Calculated properties

compound  symmetry  theory  elastic tensor component C11 [GPa]  elastic tensor component C12 [GPa]  elastic tensor component C13 [GPa]  elastic tensor component C33 [GPa]  elastic tensor component C44 [GPa]
SrLaPt2Zn2  #164  HSE06 hybrid DFT  96.74  102.5  43.21  66.47  19.85